* 4H-SiC, Si-site vacancy neighboring P on the Si site (VSi–PSi), 4H polytype, charge 0, spin 3/2, on the hexagonal site of Si and the quasi-cubic site of Si, about Cs symmetry, nucleus: C with 1 P at 1.75 Å and 2 Si at 1.86 Å, 3.4 Å from the atom with the most spin: PBEsol on HSE06 geometries A_iso(¹³C) 35.4 MHz, axial component b of the carbon-13 hyperfine tensor (A∥ = a + 2b) 11.8 MHz, Voronoi atomic spin population ρ 0.405 electrons
* cubic diamond (C), C self-interstitial neighboring the C self-interstitial (Cᵢ–Cᵢ), charge +1, spin 1/2, about C2h symmetry, nucleus: C with 4 C at 1.33 to 1.54 Å, 1.33 Å from the atom with the most spin, mean of 4 alike: HSE06 A_iso(¹³C) -11.0 MHz, axial component b of the carbon-13 hyperfine tensor (A∥ = a + 2b) -2.16 MHz, Voronoi atomic spin population ρ 0.008 electrons, atomic s spin population ρs (PAW sphere) -0.001 electrons, Np↑ − Np↓ in the atom's PAW sphere 0.001 electrons